BaGa4Sr2 (011) (Immm), outermost layer a half layer of Ba, subsurface Sr / DFT (r2SCAN) / outward shift δz of outer Ba atoms with respect to mid-slab: -0.24 Å